Computed values

Crystal & Space group & Functional & Result \\
\hline
KLaMo$_{2}$O$_{8}$ & No. 82 & DFT-r2SCAN & compression modulus 73 GPa \\
HfFe$_{3}$Ir$_{8}$ & No. 189 & DFT-r2SCAN & heat of formation -0.22 eV per atom \\